{"compound": "C₆H₆AgClO₄", "space_group": "No. 63", "method": "r2SCAN+rVV10", "G [GPa]": 9.5, "Young's modulus of elasticity [GPa]": 25.1, "Poisson's ratio": 0.32, "mass density [g/cm^3]": 2.68, "bulk modulus B [GPa]": 22.2, "universal anisotropic index": 2.2}
{"compound": "CaPdIO6", "space_group": "P-31c", "method": "DFT (r2SCAN)", "calculated energy band gap [eV]": 0.82}
{"compound": "Ca2In3Ge2", "space_group": "Cmmm", "method": "DFT (r2SCAN)", "bare Drude plasma energy [eV]": 5.47, "smallest principal value of unscreened ħω_p [eV]": 4.92, "energy of the lowest plasmon mode [eV]": 12.30, "plasmonic figure of merit −ε′/ε″ at 633 nm": 0.60, "percentage of solar radiation absorbed by an opaque slab [%]": 30, "visible light transmittance of a 10 nm film [%]": 23}
{"compound": "Ba2AuZrS5", "space_group": "Cmc21", "method": "r2SCAN+rVV10", "barium 5d density of states at the Fermi energy per eV per barium atom": 0.031, "gold 5d density of states at the Fermi energy per eV per gold atom": 0.31, "zirconium 4d density of states at the Fermi energy per eV per zirconium atom": 0.034, "sulfur 3p density of states at the Fermi energy per eV per sulfur atom": 0.19}
{"compound": "Ta₅Ga₂Sb", "space_group": "No. 69", "method": "DFT (r2SCAN)", "atomic volume [Å³/atom]": 17.3}
{"compound": "Ti₃Mn₃Ge₂Si", "space_group": "No. 189", "method": "DFT (r2SCAN)", "B0 [GPa]": 120}
{"compound": "Sr₃Ta₄O₁₂", "space_group": "No. 204", "method": "DFT (r2SCAN)", "G [GPa]": 111, "Young's modulus of elasticity [GPa]": 280, "Poisson's ratio": 0.26, "mass density [g/cm^3]": 7.68, "bulk modulus B [GPa]": 193, "universal anisotropic index": 0.48}
{"compound": "nowackiite (Cu₆Zn₃As₄S₁₂)", "method": "DFT (r2SCAN)", "G [GPa]": 31.6, "Young's modulus of elasticity [GPa]": 82.3, "Poisson's ratio": 0.30, "mass density [g/cm^3]": 4.40, "bulk modulus B [GPa]": 69.1, "universal anisotropic index": 0.71, "measured": "density = 4.3 g/cm³ (nowackiite, single crystal, calculated from cell, X-ray)"}